First-principles data

We ran r2SCAN on BaBiAlO4 (P21/m) (at 300 K) and found that its lattice thermal conductivity (κ_l) along [100] is 0.93 W/m-K, its b-axis lattice thermal conductivity is 1.5 W/m-K and its lattice thermal conductivity κ_l in the c direction is 1.1 W/m-K.
When TaOI2 (C2/m, #12) (temperature: 300 K) is calculated with r²SCAN+rVV10, the lattice thermal conductivity (κ_l) along [100] is 1.8 W/m-K, the b-axis lattice thermal conductivity is 25 W/m-K and the lattice thermal conductivity κ_l in the c direction is 13 W/m-K.
We ran r²SCAN+U on Rh2O3(II)-type Fe2O3 (Pbcn) (at 600 K) and found that its κ_L is 4.5 W/m-K, its phonon thermal conductivity of the isotopically pure crystal is 4.5 W/m-K, its phonon thermal conductivity κ_ph in grains of size 100 nm is 3.7 W/m-K, its phonon thermal diffusivity is 1.1 mm²/s, its C_V is 3.91 MJ/(m³ K) and its heat-capacity-weighted relative anharmonic linewidth (% of phonon frequency) is 5.2.
When RuPSe (P21/c, #14) (temperature: 600 K) is calculated with r2SCAN, the κ_L is 13 W/m-K, the phonon thermal conductivity of the isotopically pure crystal is 14 W/m-K, the phonon thermal conductivity κ_ph in grains of size 100 nm is 8.5 W/m-K, the phonon thermal diffusivity is 5.5 mm²/s, the C_V is 2.44 MJ/(m³ K) and the heat-capacity-weighted relative anharmonic linewidth (% of phonon frequency) is 0.54.
When LiBaP (P63/mmc, #194) (temperature: 600 K) is calculated with r²SCAN+rVV10, the κ_L is 1.7 W/m-K, the phonon thermal conductivity of the isotopically pure crystal is 1.7 W/m-K, the phonon thermal conductivity κ_ph in grains of size 100 nm is 1.2 W/m-K, the phonon thermal diffusivity is 1.0 mm²/s, the C_V is 1.59 MJ/(m³ K) and the heat-capacity-weighted relative anharmonic linewidth (% of phonon frequency) is 5.9.
We ran r²SCAN+rVV10 on InAlSe2 (I4/mcm, #140) (temperature: 300 K) and found that its κ_L is 2.8 W/m-K, its phonon thermal conductivity of the isotopically pure crystal is 2.9 W/m-K, its phonon thermal conductivity κ_ph in grains of size 100 nm is 2.4 W/m-K, its phonon thermal diffusivity is 1.9 mm²/s, its C_V is 1.53 MJ/(m³ K) and its heat-capacity-weighted relative anharmonic linewidth (% of phonon frequency) is 3.2.
We ran r2SCAN on Ca2Cu2HfS5 (C2/m, #12) (temperature: 300 K) and found that its lattice thermal conductivity (κ_l) along [100] is 1.3 W/m-K, its b-axis lattice thermal conductivity is 2.8 W/m-K and its lattice thermal conductivity κ_l in the c direction is 1.2 W/m-K.
We ran r²SCAN+U on SrCoGe2O6 (C2/c, #15) (temperature: 300 K) and found that its lattice thermal conductivity (κ_l) along [100] is 5.1 W/m-K, its b-axis lattice thermal conductivity is 4.2 W/m-K and its lattice thermal conductivity κ_l in the c direction is 5.3 W/m-K.
When BaCuTe2O7 (Ama2, #40) (temperature: 300 K) is calculated with r2SCAN, the lattice thermal conductivity (κ_l) along [100] is 6.5 W/m-K, the b-axis lattice thermal conductivity is 1.8 W/m-K and the lattice thermal conductivity κ_l in the c direction is 4.8 W/m-K.
When CaTiTeO6 (P-31c, #163) (temperature: 300 K) is calculated with r2SCAN, the κ_L is 7.1 W/m-K, the phonon thermal conductivity of the isotopically pure crystal is 7.1 W/m-K, the phonon thermal conductivity κ_ph in grains of size 100 nm is 4.9 W/m-K, the phonon thermal diffusivity is 3.0 mm²/s, the C_V is 2.37 MJ/(m³ K) and the heat-capacity-weighted relative anharmonic linewidth (% of phonon frequency) is 1.7.
When ZnInPS (R3m, #160) (temperature: 300 K) is calculated with r2SCAN, the lattice thermal conductivity (κ_l) along [100] is 12 W/m-K, the b-axis lattice thermal conductivity is 12 W/m-K and the lattice thermal conductivity κ_l in the c direction is 15 W/m-K.
When CaSnO3 (Pnma) (at 600 K) is calculated with r2SCAN, the κ_L is 3.5 W/m-K, the phonon thermal conductivity of the isotopically pure crystal is 3.5 W/m-K, the phonon thermal conductivity κ_ph in grains of size 100 nm is 2.9 W/m-K, the phonon thermal diffusivity is 1.1 mm²/s, the C_V is 3.13 MJ/(m³ K) and the heat-capacity-weighted relative anharmonic linewidth (% of phonon frequency) is 4.8.